| Crystal | Space group | Case | Theory | Result |
|---|---|---|---|---|
| NiAgCu6 | Pmm2, no. 25 | biaxial ε_∥ = +2%, (010) plane | PBEsol+DMFT | largest lasting moment of a d shell in the paramagnet 0.201 μB; largest instantaneous moment of a d shell 0.984 μB; mass enhancement of the quasiparticles 1.341 |
| VSb3Te8 | R-3m, no. 166 | - | PBEsol+DMFT | largest lasting moment of a d shell in the paramagnet 1.741 μB; largest instantaneous moment of a d shell 2.427 μB |
| HfNi6Ge6 | P6/mmm, no. 191 | - | PBEsol+DMFT | largest lasting moment of a d shell in the paramagnet 0.065 μB; largest instantaneous moment of a d shell 0.984 μB; mass enhancement of the quasiparticles 1.195 |
| manganese distannide (MnSn2) | I4/mcm, no. 140 | +2.4% strain applied along the [001] axis | PBEsol+DMFT | largest lasting moment of a d shell in the paramagnet 2.265 μB; largest instantaneous moment of a d shell 2.807 μB |
| CdI2-type titanium ditelluride | - | +1% [11-20] uniaxial strain, lateral dimensions fixed | PBEsol+DMFT | largest lasting moment of a d shell in the paramagnet 0.098 μB; largest instantaneous moment of a d shell 1.542 μB; mass enhancement of the quasiparticles 1.151 |
| CoNi5S8 | F-43m, no. 216 | +0.8% strain applied along the [110] axis | PBEsol+DMFT | largest lasting moment of a d shell in the paramagnet 0.252 μB; largest instantaneous moment of a d shell 1.547 μB; mass enhancement of the quasiparticles 1.286 |
| Cr4HfSe8 | P-3m1, no. 164 | - | PBEsol+DMFT | largest lasting moment of a d shell in the paramagnet 3.048 μB; largest instantaneous moment of a d shell 3.328 μB |
| Fe4Pd4Pt5 | I4/m, no. 87 | - | PBEsol+DMFT | largest lasting moment of a d shell in the paramagnet 2.816 μB; largest instantaneous moment of a d shell 2.974 μB |
| HfZr3Mo2Si4 | Immm, no. 71 | - | PBEsol+DMFT | largest lasting moment of a d shell in the paramagnet 0.050 μB; largest instantaneous moment of a d shell 1.740 μB; mass enhancement of the quasiparticles 1.064 |
| Ti4S2Se5Te | P3m1, no. 156 | constrained to the Zr4S2Se5Te lattice | PBEsol+DMFT | largest lasting moment of a d shell in the paramagnet 0.085 μB; largest instantaneous moment of a d shell 1.490 μB |
| LaMnSb2 | P4/nmm, no. 129 | - | PBEsol+DMFT | largest lasting moment of a d shell in the paramagnet 4.627 μB; largest instantaneous moment of a d shell 4.673 μB |
| Co3Ni | P6_3/mmc, no. 194 | 8 GPa | PBEsol+DMFT | largest lasting moment of a d shell in the paramagnet 0.794 μB; largest instantaneous moment of a d shell 1.601 μB; mass enhancement of the quasiparticles 2.239 |
| FePS4 | C2/m | - | PBEsol+DMFT | largest lasting moment of a d shell in the paramagnet 1.017 μB; largest instantaneous moment of a d shell 1.733 μB; mass enhancement of the quasiparticles 4.221 |
| CaPdO3 | P6_3mc, no. 186 | - | PBEsol+DMFT | largest lasting moment of a d shell in the paramagnet 0.022 μB; largest instantaneous moment of a d shell 1.104 μB |
| TiCoGe | P-62m | at 5 GPa | PBEsol+DMFT | largest lasting moment of a d shell in the paramagnet 0.270 μB; largest instantaneous moment of a d shell 1.612 μB; mass enhancement of the quasiparticles 1.395 |
| MnPt4Cu3 | Pmmm, no. 47 | - | PBEsol+DMFT | largest lasting moment of a d shell in the paramagnet 3.884 μB; largest instantaneous moment of a d shell 3.997 μB |